Calculated properties

| formula | functional | remark | result |
|---|---|---|---|
| *CH2CHCHCH → *CH2CHCCH + *H over Ir(100) | optB88-vdW//rev-vdW-DF2 | the same calculation in rev-vdW-DF2 missed its lab check | activation barrier from the adsorbed reactant 0.46 eV |
| the reaction H2* → 2 H* on Al-terminated Ni2Al3(10-11) | r²SCAN+rVV10//rev-vdW-DF2 | the same calculation in rev-vdW-DF2 missed its lab check | activation barrier from the adsorbed reactant 0.27 eV; energy of the transition state relative to the gas-phase reactant 0.22 eV |